DFT results

formula; space group; system; theory; remark; result
InAs; F-43m; substitutional Zn solute on the In site at a coherent (111) twin boundary, rotational twin, charge state -1; r2SCAN meta-GGA; -; "Bader charge on Zn at the site closest to the fault plane 0.62 e; nearest-neighbor distance of Zn on the site nearest the fault plane 2.489 Å; Bader charge of Zn far from the fault 0.61 e; shortest interatomic distance to Zn at a site far from the fault 2.486 Å"
(111)-oriented silicon in which every top surface atom carries one H atom; -; etch step (*Si)3SiH + I(g) → (*Si)3Si• + HI(g) (I• taking H), computational cell spanning 1.15 nm² in the surface plane; HSE06-D3(BJ)//r²SCAN+rVV10; "not checked against measurements; the product is barely a minimum; without the halogen atom's spin-orbit coupling"; ΔE_rxn from isolated reactants to adsorbed products (before desorption) -0.26 eV
Ta_Zr in free-standing monolayer 1T-ZrS₂; -; -; rev-vdW-DF2; -; favored charge state with the Fermi energy at the gap centre 1 e
amorphous Si3N4 with 4.3 NH2 and 4.3 NH per nm²; -; "reaction [C6H4N3]* + MoO2Cl2 → Cl* + [C6H4N3]MoO2Cl at a full inhibitor layer of benzotriazole (bound by benzotriazole + NH2* → C6H4N3* + NH3; 3.4 per nm²), 1.16 nm² cell, gas at 10 Pa"; transition-state theory on rev-vdW-DF2//r²SCAN+rVV10; "not checked against measurements; an unconfirmed saddle; its edge-sharing tetrahedra may be unusually reactive; one patch of a glass that a learned potential made; the slab has a lower form; with estimated vibrations"; "Arrhenius Ea of the reaction from the adsorbed state at 400 °C 1.50 eV; log10 of the first-order rate constant for reaction of the adsorbed species, in s⁻¹, at 400 °C 2.0; log10(k_−1/s⁻¹) for the reverse step at 400 °C 9.7; decadic logarithm of the reaction probability per incident molecule at 400 °C -11.4"
bare amorphous InGaZnO4; -; "C atom (bonded to 3 H and Si; one of 3 alike) of intact adsorbed SiMe3(NMe2), coverage 0.86 per nm²"; r²SCAN ΔSCF on r²SCAN+rVV10 geometries; "not checked against measurements; one small patch, and a learned potential made the glass"; "ΔBE(C 1s) vs. C bonded to 3 H and 1 Si in Me3SiNMe2(g) 0.32 eV; initial-state contribution to the C 1s core-level shift relative to C bonded to 3 H and Si in gas-phase SiMe3(NMe2) 1.34 eV; core-hole screening contribution to the C 1s BE shift with respect to C bonded to 3 H and one Si in the free Me3SiNMe2 molecule -1.02 eV"
V_O near the a-HfO₂/a-In₃GaZn₂O₈ interface; -; d = 1.6 Å from interface 2 into a-In₃GaZn₂O₈, first shell 1 Hf / 2 In / 1 Zn, EF = EV (a-In₃GaZn₂O₈), μ ref. O₂ molecule; HISS; "one site in one model; includes a wider rearrangement of the stack; a lower structure may be missing; not checked against measurements"; formation energy of the defect with charge q = +2 -2.59 eV
CH₃CH(CH₂)NCHCNC(CH₂)CH₃* → CH₃C(CH₂)NCCHN* + CH₃CHCH₂* on Ni-terminated δ-Ni₂Si(100) (b < a < c); -; -; optB88-vdW//rev-vdW-DF2; the same calculation in rev-vdW-DF2 missed its lab check; forward activation barrier from the adsorbed reactant 1.10 eV
an isolated pair of neutral Rb and In atoms; -; lowest electronic state found, relative to the separate atoms; scalar-relativistic MP2; not checked against measurements; "interatomic potential at 0.4 Å 5169.5 eV; interatomic potential at 0.45 Å 3643.5 eV; interatomic potential at 0.5 Å 2649.2 eV; interatomic potential at 0.6 Å 1518.2 eV; interatomic potential at 0.7 Å 919.5 eV; interatomic potential at 0.8 Å 559.7 eV"